First-principles data

* cubic Rh7Ag [Fm-3m]: PET-OMAD-S (machine-learned potential) lowest ω_opt(Γ) (< 0 if imaginary) 110.6 cm⁻¹
* monoclinic TeSeO4 [C2]: r²SCAN+D3(BJ) (remark: doubtful: it includes the strain energy of another functional's geometry) total energy with respect to the Pmmn-ordered phase -7.621 meV atom⁻¹
* monoclinic C10H8N2 [P21/c], pressure: 3 GPa: rVV10 calculated band gap 2.8 eV
* Nb3W2 [I4/mmm]: r²SCAN calculated band gap 0.0 eV
* orthorhombic SrCaLa4O8 [Amm2]: HSE calculated direct gap E_g,dir 4.097 eV
* NiAg3Cu4 [P2/m]: GGA-PBEsol Debye temperature from elastic constants 314.6 K
* rhombohedral Ni2CuSn4 [R-3m]: optPBE-vdW electronic density of states near the Fermi level (within about 0.2 eV) 0.413 states/eV per atom
* tetragonal Ba2YAgO4 [P4/mmm]: GGA-PBEsol average volume per atom 20 Å³ per atom